{"formula": "reaction Ru(EtCp)(dmpd)* → Ru(EtCp)* + dmpd* on Ru(10-15) precovered with 5.9 O per nm²", "case": "1.69 nm² cell, dmpd: 2,4-dimethylpentadienyl", "xc": "harmonic transition-state theory on r2SCAN+rVV10//rev-vdW-DF2", "remark": "the same calculation in rev-vdW-DF2 missed its lab check on clean surfaces' barriers; the barrier may be far too high, as the path may not begin at the reactant's lowest pose; the layer rearranges into a higher form than its reference, and a lower one may exist; the search may have missed a lower arrangement of the layer; may be too fast, as any rise to the separated fragments isn't counted", "base-10 logarithm of the reaction probability per incident gas molecule at 300 °C, if not blocked by the layer": 0.0}